Simulation summary

half-Heusler lithium magnesium nitride; hybrid DFT (HSE06); magnetic moment per atom: 0.00 μ_B/atom
LiCoH3 (space group Pm-3m), ISPIN = 1; DFT (r2SCAN); formation enthalpy: -0.21 eV/atom
Tl2MgPdF6 (space group I4/mmm); r2SCAN+rVV10; average volume per atom: 15.1 Å^3/atom
cubic perovskite strontium ferrate(IV) (space group Pm-3m); DFT (PBE); average volume per atom: 11.3 Å^3/atom